Computed values

HSE06 ΔSCF on r2SCAN geometries gives a metal with a share of the trapped electrons at an O vacancy (charge 0) in non-crystalline Ga-Zn oxide of metal composition Ga:Zn = 2:1 (remark: not checked against measurements; a learned potential made the glass; some sites include a lasting rearrangement of the glass) a Ga 2p ⟨ΔE_b⟩ over 52 Ga sites (zero at the mean Ga binding energy of the film without defects) of -0.46 eV, a lowest shift in Ga 2p core-electron binding energy (ΔCEBE) among 52 gallium sites, measured from the gallium mean in the defect-free film of -1.46 eV, a Ga 2p core-level shift (CLS) from the mean Ga 2p BE of the defect-free film, maximum across the 52 sites that are Ga of 0.08 eV, a dispersion (1 s.d.) of gallium 2p core-level shifts among the 52 such sites occupied by gallium of 0.31 eV, a mean Ga 2p core-level binding-energy shift over the 46 sites bonded to 3 O (relative to the Ga mean in the defect-free film) of -0.44 eV and a mean Ga 2p core-level binding-energy shift over the 6 sites bonded to 4 O (relative to the Ga mean in the defect-free film) of -0.65 eV.
optB88-vdW on rev-vdW-DF2 geometries predicts that an ordered monolayer of the phosphonic acid C12H27O3P (R-PO(OH)2 → RPO3* + H2, R = dodecyl) on unmodified platinum (111) (grafting density 3.75 molecules/nm², 1 per simulation cell) (remark: not checked against measurements) has a ΔE_rxn per molecule (vs uncoated surface + gas, negative if favourable) of -1.18 eV.
HSE06 on r2SCAN+rVV10 geometries predicts that polar orthorhombic (Pca21) Hf₀.₅Zr₀.₅O₂ with Y on 12.5% of the cation sites and compensating vacancies on 3.12% of the O sites (epitaxially strained to the (001) plane of the polar phase at +2% biaxial strain, in its own lowest-energy orientation, single Hf₁₄Zr₁₄Y₄O₆₂ SQS) (remark: not checked against measurements) has a highest occupied level relative to that of the polar Pca2_1 film, aligned at the anions of -0.02 eV and a conduction band minimum relative to that of the polar Pca21 film (aligned at the anions) of 0.04 eV.
DFT (r2SCAN) predicts that a V_O–2H complex near the GeO₂/Ge(001) interface (0.4 Å deep in a-GeO₂, measured from interface 1) (remark: one site in one model; a metastable level in HSE06; the same calculation in HSE06 missed its lab check) has a thermodynamic transition level ε(+2/+1) relative to the Ge valence band maximum of 0.16 eV.
r2SCAN+rVV10 gives the band of the symmetric C-H stretch of CH3 bonded to N (2 modes per cell) at the reacting site after the step O-SiMe3* + Sn(NMe2)4 → O-Sn(NMe2)3* + SiMe3(NMe2) (earlier: SiMe3(NMe2) binds at O-H and loses NMe2 as HNMe2) on SiO₂(101) (α-cristobalite, 4.9 single silanols/nm²) (supercell cross-section 1.6 nm²) (remark: such values missed their lab check in r2SCAN+rVV10; the product may have lower forms) a lower end of the band's harmonic frequency range of 2963 cm-1 and a harmonic frequency ω of the band's highest-frequency mode of 2973 cm-1.
PBEsol ΔSCF on r2SCAN+rVV10 geometries gives a C atom (bonded to H and 2 C) of intact adsorbed hexafluoroacetylacetone (enol) on amorphous Si2N2O with 1.7 NH2, 3.4 OH and 3.4 NH per nm² (coverage 0.85 per nm²) (remark: its lab check passed, but had no case like this; one small patch, and a learned potential made the glass; the surface is metastable, as it has a lower form; at best metastable, as a reacted form is lower) a C 1s binding energy (referenced to the vacuum level of the adsorbate-free surface, calibrated to one measured line) of 289.63 eV.
DFT (PBEsol) gives the band of the symmetric N-H stretch of NH2 bonded to N and Rh (one mode per cell) at the reacting site after the step N2H4 → NHNH2* + H* (N2H4 dissociates at a bond to H) on Rh(111) (clean) (supercell cross-section 1.0 nm²) (remark: the product may have lower forms) a mean bond length ⟨r⟩ of the stretching bonds of 1.031 Å.
optB86b-vdW on r2SCAN geometries gives vacancy-mediated migration of K in cubic RuTi (Pm-3m) (occupying the Ti lattice site, associated with a missing Ti atom) (remark: the same calculation in r2SCAN missed its lab check; may not be converged with the cell's size; an upper bound) a Q at fixed vacancy concentration of 2.62 eV.
DFT (r2SCAN) predicts that an W atom dissolved interstitially in amorphous GeS₂ (charge state +1, ground-state site in each structural model, averaged over models) (remark: a learned potential made the glass; charge or spin leaves the guest in some cells; the guest binds to a flaw of the glass in some cells; an electronic state is unsure) has a net Bader charge of W of 1.77 e and a net magnetic moment (spin) of 1 Bohr magnetons.
HSE06 ΔSCF on r2SCAN geometries predicts that Si on C's site next to vanadium (V, which isn't a vacancy) on Si's site in 4H-SiC (P63mc) (4H polytype, charge +3, on the C site with 4 Si at 1.88 to 1.90 Å, atom: Si with 3 C at 1.83 to 1.94 Å and 1 V at 2.33 Å, 2.0 Å from the defect) (remark: such values missed their lab check; the frozen core may make Si's shifts 10 to 20% too large) has a Si 2p XPS chemical shift vs. the equivalent site in the defect-free crystal of 0.91 eV and a Si 2p binding energy minus its site-averaged value in the defect-free lattice of 0.89 eV.
DFT (r2SCAN) predicts that Mn substituting for Ni at the NiAl(110)/Si-terminated 3C-SiC(111) coincidence interface (one solute atom per 1.16 nm², with SiC strained 1.4% and -0.6% to fit a 10:14 surface-cell match at 10.9° rotation) (remark: not checked against measurements; an idealized interface, with no sites tried inside the SiC) has an energy change on moving the solute from a substitutional site in bulk NiAl to the most stable segregation site of -1.02 eV.
DFT (r2SCAN) gives an O atom (bonded to 4 Zn; 3.19 Å from the defect) at interstitial H (charge -1; as a hydroxyl; nearest metals Zn at 2.5 Å, Zn at 2.5 Å, Zn at 2.6 Å, Zn at 2.6 Å and Zn at 2.9 Å) in non-crystalline Ga-Zn oxide of metal composition Ga:Zn = 1:5 (remark: not checked against measurements; a learned potential made the glass; it may ionize in a larger cell; metals trap two of the electrons, and in HSE06 such forms are almost never as stable as charge +1; includes a lasting rearrangement of the glass; without the cell's charged background, about 0.2 eV higher per unit of positive charge; with the core hole its sign may differ) an initial-state O 1s core-level shift (CLS) from the mean O binding energy in the defect-free film of -0.25 eV and a defect-induced initial-state shift in the O 1s binding energy of the same atom of 0.06 eV.
r2SCAN ΔSCF on HSE06 geometries gives an O atom (bonded to 1 H at 0.96 Å, 1 Zn at 2.11 Å and 2 In at 2.16 to 2.25 Å; bonded to the added H; 2.1 Å into the amorphous InGaZnO4 from the interface) at a Ga vacancy with added 3 H (charge 0; 3.0 Å into the amorphous InGaZnO4 from the interface) in a stack of a-SiO₂ on a-InGaZnO₄ (remark: atoms' shifts narrowly missed their lab check; one small model of the interface; includes a wider rearrangement of the stack; an unsure alignment; atoms move off their sites) a defect-induced shift in the O 1s binding energy of the same atom of 1.83 eV.
DFT (r2SCAN) predicts that a substitutional Bi impurity at the Al site in rhombohedral lanthanum aluminate (R-3c) (net spin 0 μB at charge +2 and 1 μB at charge +1) (remark: one charge is never the lowest (negative U); such values missed their lab check) has a spectral width of the emission at T = 0 K (h⁺ capture, initial q = +1) of 0.60 eV.
HISS predicts that a near-interface H interstitial at HfO₂ on GaN(0001) (1.1 Å into the amorphous HfO2 from interface 1, the Ga face, (0001), of GaN against HfO2, bonded to 1 O at charge +1, bonded to 1 Ga + 1 Hf at charge -1, Fermi level at the VBM of GaN, against H2 molecules) (remark: one site in one model; the H stays a proton, with its electrons on the stack's own atoms; not checked against measurements) has a formation energy (q = 0) of 2.40 eV.
DFT (r2SCAN) predicts that an O atom (bonded to 4 In; 3.74 Å from the defect) at interstitial H (charge +1; as a hydroxyl; nearest metals In at 2.6 Å, In at 2.6 Å, In at 2.6 Å, In at 2.8 Å and In at 3.2 Å) in non-crystalline In-Ga oxide of metal composition In:Ga = 3:1 (remark: not checked against measurements; a learned potential made the glass; includes a lasting rearrangement of the glass; without the cell's charged background, about 0.2 eV higher per unit of positive charge; with the core hole its sign may differ) has an initial-state O 1s core-level shift (CLS) from the mean O binding energy in the defect-free film of 0.58 eV and a defect-induced initial-state shift in the O 1s binding energy of the same atom of 0.22 eV.
r2SCAN + T-matrix and Boltzmann transport gives Ag replacing Zn (Ag_Zn) in rhombohedral ZnInGaO₄ (R3m) (ordered model, q = +1, n_def = 1×10²⁰ cm⁻³, without phonon-carrier scattering) (remark: this method missed its lab check on dopants that give free carriers; the defect's scattering is probably a little low; the real, disordered material conducts heat much less well) a mode-averaged phonon-defect scattering rate at ν = 0.5 THz of 0.047 ns⁻¹, a mode-averaged phonon-defect scattering rate at ν = 1 THz of 0.92 ns⁻¹, a mode-averaged phonon-defect scattering rate at ν = 1.5 THz of 8.6 ns⁻¹, a mode-averaged phonon-defect scattering rate at ν = 2 THz of 120 ns⁻¹, a mode-averaged phonon-defect scattering rate at ν = 3 THz of 63 ns⁻¹ and a mode-averaged phonon-defect scattering rate at ν = 4 THz of 54 ns⁻¹.
PBEsol on rescaled r2SCAN geometries gives a F interstitial (Fᵢ) in hexagonal NbB₂ (P6/mmm) (ground-state site, F–B coordination number 1, fluorine uptake from HF with H₂ evolution) (remark: not checked against measurements; the real crystal is probably full of vacancies, unlike this ideal one) an energy of solution ΔE_sol (ZPE not included) of 6.35 eV and an E_sol incl. r2SCAN ZPE of 6.32 eV.
PBEsol on HSE06 geometries predicts that a Ge–F defect pair (Ge_Ga–Fᵢ) in wurtzite GaN (P6₃mc) (charge +1, spin 1/2, about C1 symmetry, nucleus: Ga with 4 N at 1.94 to 2.00 Å, 1.94 Å from the atom with the most spin) (remark: this charge is never the stable one; the isotropic part lacks core polarization) has an A_iso(⁶⁹Ga) of -66.1 MHz and a dipolar hyperfine coupling T(⁶⁹Ga) (A∥ = A_iso + 2T) of -1.30 MHz.
optB88-vdW//rev-vdW-DF2 predicts that the reaction AlH2(acac)* → AlH(acac)* + H* on Al/Cu-terminated θ-CuAl2(101) (acac: acetylacetonate) (remark: this method puts whole depositions too far uphill) has an energy change of the surface reaction, each species adsorbed on its own of -0.29 eV.
HSE06 ΔSCF on r2SCAN+rVV10 geometries predicts that a surface Zn atom (bonded to 2 O and F, and to 2 Cl of the adsorbate; 1.5 Å below the adsorbate-free surface's top heavy atom) beside reacted ZrCl4 (split into Cl3F2Zr (with F2 from the slab, on O and Zn) and Cl (on Zn)) on fluorinated wurtzite ZnO(10-10) (F coverage 11.9 nm⁻²) (areal coverage of 0.75 per square nanometer) (remark: its lab check passed, but had no case like this; the surface is metastable, as it has a lower form; other products may be lower) has a Zn 2p3/2 BE shift from the substrate signal of 1.01 eV.
DFT (r2SCAN) predicts that a He interstitial (Heᵢ) in cubic HfN (Fm-3m) (energetically preferred site, He with 4 N and 4 Hf neighbors) has a lowest of the three local vibrational mode energies of He (host atoms fixed) of 93 meV, a He vibrational energy ħω (middle of three modes, frozen host lattice) of 93 meV and a highest vibrational mode energy ħω of He (host atoms fixed) of 93 meV.
DFT (r2SCAN) predicts that an O atom (bonded to 1 Ga and 2 Zn; 2.62 Å from the defect) at an O vacancy holding two H (charge 0; as two H on metals; the missing O was bonded to 1 Ga and 3 Zn; nearest metals Ga at 1.7 Å, Zn at 2.2 Å, Zn at 2.4 Å, Zn at 2.5 Å and Zn at 3.3 Å) in non-crystalline Ga-Zn oxide of metal composition Ga:Zn = 1:2 (remark: such values missed their lab check; a learned potential made the glass; includes a lasting rearrangement of the glass) has an oxygen-17 quadrupolar coupling C_Q of 5.05 MHz and a η_Q of 0.19.
rev-vdW-DF2 gives an ordered monolayer of the thiol C12H23F3S (R-SH → RS* + ½ H2, R = 12,12,12-trifluorododecyl) on unmodified silver (111) (grafting density 4.63 molecules/nm², 1 per simulation cell) (remark: without the metal adatoms that real thiolates bind) a tail gauche bond count of 0 per cell, a ⟨N_bonds⟩ (molecule–surface) of 3 per molecule and an average length of the bonds between the molecule's sulfur and surface silver of 2.64 Å.